DFT results

Crystal & Space group & Method & Result \\
\hline
In2 S3 Se1 Zn1 & #11 & r²SCAN & volume 25 Å³/atom \\
Hg1 Na2 O2 & #139 & DD-r2SCANH with spin-orbit coupling & calculated band gap 4.1 eV \\
HeAs2Se3 & Pmn21 & r2SCAN+rVV10 & volume 26 Å³/atom \\
Cu2ZrCl6 & P-3 & r2SCAN+rVV10 & calculated band gap 1.7 eV \\